First-principles data

At the CCSD(T)//ωB97X-D3(BJ) level, the Cl⁻ + SiFClI⁺ ion-pair channel of gas-phase SiFCl2I under electron impact (remark: not checked against measurements) shows a minimum energy thermochemically required for the reaction at 0 K of 8.93 eV.
According to CCSD(T)//ωB97X-D3(BJ), the gas-phase ion-pair formation e⁻ + BCl3(SMe2) → BCl3⁻ + Me2S⁺ + e⁻ (remark: not checked against measurements) has a minimum energy thermochemically required for the reaction at 0 K of 8.81 eV.
According to ωB97M-V//ωB97X-D3(BJ), the gas-phase dissociative ionization e⁻ + SbCl2I → SbClI + Cl⁺ + 2 e⁻ (remark: not checked against measurements) has a minimum energy thermochemically required for the reaction at 0 K of 16.24 eV.
At the ωB97M-V//ωB97X-D3(BJ) level, the gas-phase ion-pair formation e⁻ + NEtMe → NEt⁺ (rearranged) + CH3⁻ + e⁻ (parent molecule: ethylmethylaminyl radical) (remark: not checked against measurements) shows a minimum energy thermochemically required for the reaction at 0 K of 9.97 eV.
At the ωB97M-V//ωB97X-D3(BJ) level, the gas-phase dissociative ionization e⁻ + GeMe(NH2)3 → GeMe(NH2)2 + NH2⁺ + 2 e⁻ (remark: not checked against measurements) shows a minimum energy thermochemically required for the reaction at 0 K of 14.85 eV.
At the PBE0-D3(BJ)//ωB97X-D3(BJ) level, the gas-phase dissociative ionization e⁻ + AlMe2(OtBu) → AlMe2⁺ + OtBu + 2 e⁻ (remark: not checked against measurements) shows a minimum energy thermochemically required for the reaction at 0 K of 11.01 eV.
According to B2GP-PLYP-D3(BJ)//ωB97X-D3(BJ), the O⁻ + ZrF⁺ ion-pair channel of gas-phase ZrOF under electron impact (remark: not checked against measurements) has a minimum energy thermochemically required for the reaction at 0 K of 13.17 eV.
According to B2GP-PLYP-D3(BJ)//ωB97X-D3(BJ), the F⁻ + OsO3F⁺ ion-pair channel of gas-phase OsO3F2 under electron impact (remark: not checked against measurements) has a minimum energy thermochemically required for the reaction at 0 K of 9.08 eV.
At the B2GP-PLYP-D3(BJ)//ωB97X-D3(BJ) level, the gas-phase dissociative ionization e⁻ + Si(OEt)4 → Si(OEt)3⁺ + OEt + 2 e⁻ (remark: not checked against measurements; a structure keeps a stray imaginary mode) shows a minimum energy thermochemically required for the reaction at 0 K of 11.03 eV.
According to PBE0-D3(BJ)//ωB97X-D3(BJ), dissociative ionization of gaseous CoCl2(C2H4) into CoCl(C2H4) + Cl⁺ + 2 e⁻ by electron impact (remark: not checked against measurements) has a minimum energy thermochemically required for the reaction at 0 K of 15.96 eV.
At the ωB97M-V//ωB97X-D3(BJ) level, the gas-phase dissociative ionization e⁻ + Mg(OEt)2 → Mg(OEt)⁺ + OEt + 2 e⁻ (remark: not checked against measurements; a structure keeps a stray imaginary mode) shows a minimum energy thermochemically required for the reaction at 0 K of 11.21 eV.
At the PBE0-D3(BJ)//ωB97X-D3(BJ) level, dissociative electron capture by Sn(OH) in the gas phase to form Sn⁻ and OH (remark: not checked against measurements) shows a minimum energy thermochemically required for the reaction at 0 K of 2.38 eV.